Computed values

At the GGA-PBEsol level, Hf$_{3}$ZrBi$_{2}$P$_{2}$ (space group #156) shows a bulk modulus of 121 GPa. According to PET-OMAD-S (machine-learned potential), Sn$_{4}$SSe$_{2}$Te (space group #160) has a bulk modulus of 52 GPa.